First-principles data

When monoclinic Ba2Sr2CaTi5O15 (Pm) is calculated with r²SCAN shifted to the HSE06 gap, the direct absorption onset at α = 1 μm⁻¹ is 3.98 eV, the calculated onset–gap separation (E_onset − E_gap) is 0.55 eV, the direct absorption onset at α = 10 μm⁻¹ is 4.37 eV, the absorption coefficient at 589 nm from direct transitions is 0.00 per μm and the ideal solar cell efficiency for a 0.5 μm thick absorber with direct absorption only is 0.0 %.
When Na3Pb2PaSe6 (C2/m) is calculated with r²SCAN+rVV10, the average atomic basin volume of sodium from Bader analysis is 9.8 Å^3, the average atomic basin volume of lead from Bader analysis is 25.3 Å^3, the average atomic basin volume of protactinium from Bader analysis is 20.1 Å^3 and the average atomic basin volume of selenium from Bader analysis is 37.0 Å^3.
When orthorhombic ScHf2Rh2 (Cmcm) is calculated with r2SCAN meta-GGA, the interband ε2 at 3 eV is 10 and the interband ε2 at 5 eV is 12.
When rhombohedral VMo2C2 (R-3m) is calculated with r2SCAN meta-GGA (remark: metallic, and in good metals electrons carry most of the heat), the electron thermal conductivity ke at 300 K (WF law) is 25 W/(m K), the B/G is 2.31, the longitudinal wave speed cL is 7.58 km s⁻¹, the shear-wave speed cs is 3.97 km s⁻¹, the average speed of sound is 4.44 km s⁻¹, the Debye characteristic temperature is 594 K and the minimum lattice contribution to the thermal conductivity is 1.7 W/(m K).
We ran r2SCAN meta-GGA on rhombohedral La2Ni3Ir (R-3m) and found that its La 5d PDOS at EF (states/eV/La atom) is 0.48, its La 4f PDOS at EF (states/eV/La atom) is 0.065, its Ni 3d PDOS at EF (states/eV/Ni atom) is 0.58 and its Ir 5d PDOS at EF (states/eV/Ir atom) is 0.48.
We ran r²SCAN+U on Li4GdUO6 (C2) and found that its electron m* (∥ b) is 8.1 m₀ and its electron effective mass along [100] is 26 m₀.
When SrCoRhP2 (I-4m2) is calculated with r2SCAN meta-GGA (remark: metallic, and in good metals electrons carry most of the heat), the B/G is 1.95, the longitudinal wave speed cL is 4.96 km s⁻¹, the shear-wave speed cs is 2.73 km s⁻¹, the average speed of sound is 3.05 km s⁻¹, the Debye characteristic temperature is 348 K and the minimum lattice contribution to the thermal conductivity is 0.85 W/(m K).
When KNa2Sn2Br7 (Imm2) is calculated with r²SCAN+rVV10, the hull distance is 60 meV atom⁻¹, the cohesive energy (E_coh) is 3.01 eV atom⁻¹, the density is 3.69 g/cm³ and the formation energy per atom including spin-orbit coupling is -1.296 eV atom⁻¹.